{"compound": "H_i in amorphous InGaZnO4 generated with a cooling rate of 3 K/ps", "system": "0 charge state, H–Zn and H–Ga bond lengths 1.77 and 2.09 Å, shortest H···O distance 2.22 Å", "method": "r2SCAN meta-GGA", "remark": "a learned potential made the glass", "QTAIM charge of H [e]": -0.15}